Crystal & Symmetry & Case & Method & Remark & Result \\
\hline
W(110) (bare) against a-Si₃N₄ terminated by NH₂ at 4.3 per nm² and NH at 4.3 per nm² & - & initial uptake of tetrakis(dimethylamido)hafnium after the inhibitor butanoic acid (100 Pa; a layer with a one-molecule gap in each cell wherever it stays), precursor partial pressure 10 Pa & transition-state theory on rev-vdW-DF2//r2SCAN+rVV10 (no better than guessing on published processes) & this method missed its lab check on sticking probabilities; first steps on ideal surfaces, not a film's selectivity; one patch of a glass that a learned potential made; the slab has a lower form; this approach missed its lab check on selectivity; uptake on Si3N4 is rough; uptake on W(110) is rough & log10 of the uptake rate on W(110) over that on Si3N4 (150 °C) 27.6; log10 of the uptake rate on W(110) over that on Si3N4 (250 °C) 22.2; log10 of the uptake rate on W(110) over that on Si3N4 (350 °C) 18.6 \\
gas-phase dissociative ionization e⁻ + BMe2(NMe2) → BMe2 + NMe2⁺ + 2 e⁻ & - & - & B2GP-PLYP-D3(BJ)//ωB97X-D3(BJ) & not checked against measurements; a ground state's spin is unsure; the ion is taken intact, though it has a lower isomer & thermochemical threshold energy at 0 K 14.04 eV \\
MoSi₂ & I4/mmm & self-supporting film (orientation (001), thickness 1.17 nm), slab of 9 atomic planes cleaved to leave Si 1.29 Å above the underlying Mo plane on each face, conduction along [010] at 300 K & RPBE on rescaled r2SCAN geometries & not checked against measurements & ballistic conductance per width (Fermi level shifted by -0.2 eV) 7.17 G₀/nm; ballistic conductance per width (Fermi level shifted by -0.1 eV) 3.57 G₀/nm; ballistic conductance per width (Fermi level shifted by +0.1 eV) 4.82 G₀/nm; ballistic conductance per width (Fermi level shifted by +0.2 eV) 6.26 G₀/nm \\
the reaction RuO(EtCp)* → Ru(EtCp)* + O* on Ru(0001) & - & - & harmonic transition-state theory on optB88-vdW//rev-vdW-DF2 & the same calculation in rev-vdW-DF2 missed its lab check on barriers & log10 of the forward rate constant in s⁻¹ (200 °C) 11.0; log10 of the forward rate constant in s⁻¹ (300 °C) 11.3; log10 of the forward rate constant in s⁻¹ (400 °C) 11.5; log10 of the backward rate constant in s⁻¹ (300 °C, per site at unit coverages) 5.7 \\